First-principles data

Compound & Space group & Method & Result \\
\hline
YFe2P2 & I4/mmm & HSE12s & density of states within about 0.2 eV of the Fermi level 0.227 states/eV per atom \\
HfZr2TiO8 & Pm & PBEsol & shortest distance from Hf to its first shell of neighbours 1.948 Å; longest distance from Hf to its first shell of neighbours 2.100 Å \\